TASK on r2SCAN geometries gives heavily doped InGaZnO4 (R3m) in which 3.1×10²¹ titanium atoms per cm³ replace 25% of the indium atoms (Ga and Zn on separate crystal planes, periodically arranged neutral dopants, cell fixed to the undoped r2SCAN one, spin-orbit interaction omitted) (remark: not checked against measurements; dopant states pin the Fermi level, so the carrier count is an estimate) a mean energy of the minority-spin Ti d level in the conduction band (above the valence band edge) of 5.90 eV, a bottom of the minority-spin Ti d level in the conduction band (above the valence band edge) of 4.79 eV, a top of the minority-spin Ti d level in the conduction band (above the valence band edge) of 7.81 eV, an occupancy of the minority-spin Ti d resonance in the conduction band of 0.0 % and a share on Ti of the minority-spin Ti d level in the conduction band of 63 %.